Compound, Space group, Case, Method, Remark, Result
gaseous H2S, -, name: hydrogen sulfide, binary-encounter-Bethe (BEB) theory on Hartree-Fock orbitals with an ωB97M-V threshold, -, maximum total EI cross section 4.49 Å²
gaseous CoCl2(AsH3)⁺, -, "quintet, cation of: (arsine)dichlorocobalt", B2GP-PLYP-D3(BJ)//ωB97X-D3(BJ), "the triplet is spin-contaminated, so the true gap may differ much; a ground state's spin is unsure", electronic energy of the triplet state with respect to the quintet state 0.21 eV
B-substituted AlN in the rocksalt structure (B cation-site fraction 12.5%), -, "fully relaxed Al42B6N48 supercell, one special quasi-random structure", r2SCAN+rVV10, -, V/N_cation 16.54 Å^3
V_O near the a-Al2O3/a-SiO2 interface, -, "2.1 Å deep in a-Al2O3, measured from interface 1", hybrid DFT (HSE06), one site in one model; a metastable level; this method missed its lab check, defect level (+1/0) above E_V of a-Al2O3 3.36 eV
gaseous YFCl2, -, -, PBE0-D3(BJ), -, dipole moment 0.65 D; highest occupied molecular orbital (HOMO) energy -9.06 eV; calculated HOMO–LUMO gap 6.38 eV; zero-point energy (ZPE) 9.4 kJ/mol; standard-state entropy at 298 K 340 J/(mol K); wavenumber of the strongest IR-active mode in the harmonic approximation 606 cm-1
rutile TiO2 with 2 Al for Ti and 1 O vacancy in 8 formula units, -, "lowest arrangement found, (101) film strained 50% of the way to the lattice of SnO2, space group P1, the ideal rutile cell's axes", DFT (PBEsol), "not checked against measurements; the cell is polar, so this may be a frozen ferroelectric's response; undoped rutile TiO2 comes out much too soft; includes local shifts around the defects", P_ion (formal charges) 17.8 μC cm⁻²
"TiN(111), with a full layer of O in the places of the next N, after adsorbing 9.7 Cl per nm²", -, "reaction Cl(g) → Cl(surface), lateral cell area of 0.93 nm²", r2SCAN+rVV10, "not checked against measurements; a rebuilt layer, which a real surface needn't reach", average ΔE of reaction over the coverage range from zero to the present coverage -2.88 eV
single interstitial Ru atom in a-TiO2, -, E_F at midgap, DFT (r2SCAN), not checked against measurements; a learned potential made the glass, lowest-energy charge state 4 e
surface decomposition of AlHCl2* to AlHCl* + Cl* on the Al termination of Al3Ti(110), -, -, optB88-vdW//rev-vdW-DF2, this method puts whole depositions too far uphill, ΔE_r (each adsorbed species calculated separately) 0.31 eV
gaseous BaH2, -, name: barium dihydride, ωB97X-D3(BJ), -, harmonic wave number ν̃ of vibration 1 of 3 in order of increasing energy 376 cm-1; harmonic wave number ν̃ of vibration 2 of 3 in order of increasing energy 1093 cm-1; harmonic wave number ν̃ of vibration 3 of 3 in order of increasing energy 1170 cm-1
one K atom on free-standing monolayer 1T-PtSe2 with one Se vacancy in the upper face, -, -, r2SCAN+rVV10, this method missed its lab check; may not be converged, E_TS − E_free atom for penetration through the sheet 1.37 eV; energy relative to bulk K at the transition state for passing through 2.29 eV; relative energy of the pass-through transition state (zero: adatom on pristine sheet) 3.40 eV
CH3N(CH)CH3* → CH3N(C)CH3* + H* on Ru(0001), -, -, harmonic transition-state theory on r2SCAN+rVV10//rev-vdW-DF2, the same calculation in rev-vdW-DF2 missed its lab check on barriers, "decadic logarithm of the forward rate coefficient in s⁻¹ at 200 °C 13.0; decadic logarithm of the forward rate coefficient in s⁻¹ at 300 °C 13.1; decadic logarithm of the forward rate coefficient in s⁻¹ at 400 °C 13.1; common logarithm of the rate constant of the back reaction in s⁻¹ per site, at 300 °C and unit coverages 5.0"
the gas-phase dissociation HfO(OH)2⁺ → HfO(OH) + OH⁺, -, -, ωB97M-V//ωB97X-D3(BJ), not checked against measurements, dissociation energy at 0 K 9.11 eV
gaseous MgFCl⁻, -, "doublet, anion of: chlorofluoromagnesium", ωB97X-D3(BJ), -, Mg–F interatomic distance 1.820 Å; Mg–Cl interatomic distance 2.313 Å; Cl–Mg–F angle 120 deg
gas-phase dissociation RhCp(CO)(PF3) → RhCp(CO) + PF3, -, -, r2SCAN-D4//ωB97X-D3(BJ), not checked against measurements; a ground state's spin is unsure, energy required to break the bond at T = 0 K 2.58 eV
chlorine-passivated silicon (001) surface with 2×1 periodicity, -, "reaction H2(g) + Cl* → H* + HCl(g) (exchange with a surface group; the two bonds swap partners) at a surface Ge atom next to Si, 2.36 nm² slab cell", r2SCAN+rVV10, -, zero-point correction to E_ads before reaction 0.04 eV
"initially adsorbate-free anatase TiO2(101) with 1.7 × 10¹⁴ O atoms/cm² replaced, 2 Cl for each O", -, lateral cell area of 1.16 nm², r2SCAN+rVV10, -, "⟨q_Bader⟩, added Cl, CN_Ti = 2 -0.59 e; d_Cl-Ti (avg.), added Cl bound to 2 Ti 2.461 Å"
wurtzite-structured ZnO(0001) thin film with ruthenium (0001) top and bottom electrodes shorted together, -, "8 cation planes thick, hcp Ru strained to fit the film, abrupt single-domain model", RPBE on r2SCAN+rVV10 geometries, "the same calculation in HSE06 missed its lab check; carriers spilled into the film in r2SCAN+rVV10, so barriers and fields reflect a pinned band edge, not the interface", E_C − E_F at the interface that the polarisation points away from -0.78 eV; Φ_n (P pointing toward the interface) 0.18 eV; Schottky barrier for holes Φ_Bp (P away from the contact) 1.69 eV; p-type SBH (polarization into the interface) 0.73 eV
single substitutional Mg impurity in the surface plane of Rh(100), -, -, rev-vdW-DF2, -, Mg z-coordinate relative to the top atoms of the clean slab (positive towards vacuum) 0.33 Å; displacement Δr of Mg from its nominal lattice site 0.33 Å; nearest-neighbor Mg–Rh distance 2.78 Å; Bader charge on Mg 1.40 e; max. host atom displacement 0.06 Å
electron-induced dipolar dissociation of gaseous Rh(NH2)2 into Rh(NH2)⁺ and NH2⁻, -, -, CCSD(T)//ωB97X-D3(BJ), not checked against measurements, thermochemical reaction threshold ΔE(0 K) 9.80 eV
substitutional nitrogen impurity (N_O) in amorphous In-Ga-Zn-O of composition In:Ga:Zn = 3:1:2, -, average over sites, HISS, "a learned potential made the glass; not checked against measurements, and a related check on crystals missed; a single hole may be bound too weakly", effective U of the defect 0.17 eV
wurtzite zinc(II) oxide, P6_3mc, "Pd_Zn, total magnetic moment 3 μB for q = +1 and 2 μB for q = 0", HISS, such values missed their lab check, "photon energy of vertical emission on electron capture at charge +1, if radiative 1.17 eV; vertical absorption energy for exciting an electron from the defect at charge 0 to the conduction band 2.94 eV; vertical emission energy for radiative capture of a hole by the defect in charge state 0 0.52 eV; vertical photoionization energy for hole emission from charge state +1 2.29 eV"
wurtzite-type GaN with beryllium substituted on 8.33% and silicon on 8.33% of the cation sites, -, "fully relaxed Ga40Be4Si4N48 supercell, one special quasi-random structure", r2SCAN+rVV10, -, crystallographic density 5.777 g/cm3; effective polar phonon frequency perpendicular to c 567 cm-1; effective frequency of polar phonons polarized along c 536 cm-1
"tetragonal (P42/nmc) ZrO2 doped with Y on 6.25% of the cation sites, with compensating vacancies on 1.56% and uncompensated vacancies on 1.56% of the O sites", -, "fully relaxed Zr30Y2O62 supercell, one special quasi-random structure", r2SCAN+rVV10, -, mean Bader net atomic charge on yttrium 2.26 e; mean Bader net atomic charge on zirconium 2.65 e; mean Bader net atomic charge on oxygen -1.36 e